| formula | symmetry | system | functional | remark | result |
|---|---|---|---|---|---|
| indium gallium aluminum oxide (InGaAl₂O₆) | No. 146 | under biaxial strain of +1.6% in the (0001) plane | LDA | doubtful | hole conductivity effective mass (directional harmonic mean) 2.896 mₑ |
| yttrium gallium nitride (YGa₅N₆) | No. 164 | - | rSCAN | - | hole conductivity effective mass (directional harmonic mean) 0.987 mₑ |
| SrTaSbO6 | F-43m | - | PBE | doubtful | hole conductivity effective mass (directional harmonic mean) 1.548 mₑ |
| K2ZnF2Cl2 | I4/mmm | - | PBEsol | - | hole conductivity effective mass (directional harmonic mean) 0.868 mₑ |
| LaHO₂ | No. 11 | under biaxial strain of -3% in the (001) plane | PBEsol | - | hole conductivity effective mass (directional harmonic mean) 3.076 mₑ; elastic strain energy 12.22 meV atom⁻¹; direction-averaged in-plane stress σip (positive for tension) -4.928 GPa |
| Cs-Au compound CsAu | No. 221 | uniaxially strained by -2.25% along [111], zero transverse strain | PBE | - | hole conductivity effective mass (directional harmonic mean) 0.207 mₑ; elastic strain energy 1.803 meV atom⁻¹; axial stress under uniaxial loading (tensile positive) -0.492 GPa |
| wurtzite AlN | P63mc | at 9 GPa | PBE+D3(BJ) | - | hole conductivity effective mass (directional harmonic mean) 0.673 mₑ |
| Ge2ScSbTe5 | Cm | - | PBEsol | doubtful: the gap is so narrow that the bands may be inverted | hole conductivity effective mass (directional harmonic mean) 0.218 mₑ |
| lanthanum lutetium aluminum oxide (LaLuAl₂O₆) | No. 121 | +2% biaxial strain in (001), no Poisson relaxation | PBE+D4 | - | hole conductivity effective mass (directional harmonic mean) 1.151 mₑ |
| sodium zinc oxide (Na₂Zn₂O₃) | No. 14 | under biaxial strain of -1.2% in the (100) plane | PBEsol | - | hole conductivity effective mass (directional harmonic mean) 0.650 mₑ; elastic strain energy 1.818 meV atom⁻¹; direction-averaged in-plane stress σip (positive for tension) -1.432 GPa |
| zircon-type ScPO₄ | - | +0.75% [110] uniaxial strain | PBEsol | doubtful | hole conductivity effective mass (directional harmonic mean) 2.469 mₑ |
| gold bromide (AuBr) | No. 141 | - | PBE | - | hole conductivity effective mass (directional harmonic mean) 0.717 mₑ |
| gamma-P3N5 | Imm2 | -1.2% biaxial strain in the (001) plane | revTPSS | - | hole conductivity effective mass (directional harmonic mean) 1.005 mₑ |
| Sn₂Ge₃SiN₈ | No. 8 | - | PW91 | - | hole conductivity effective mass (directional harmonic mean) 0.846 mₑ |
| Ca2ZrGeO6 | Amm2 | - | r2SCAN+rVV10 | - | hole conductivity effective mass (directional harmonic mean) 1.686 mₑ |
| cadmium zinc sulfide (CdZnS₂) | No. 187 | - | rVV10 | doubtful: the gap is so narrow that the bands may be inverted | hole conductivity effective mass (directional harmonic mean) 6.776 mₑ |